First-principles data

monoclinic Cu2Mn3O8 in No. 12 by r²SCAN+U => closest Mn–O contact distance 1.84 Å, closest Cu–O contact distance 1.97 Å
orthorhombic As2CoSr in No. 63 by r²SCAN => closest Co–As contact distance 2.30 Å, closest Sr–As contact distance 3.23 Å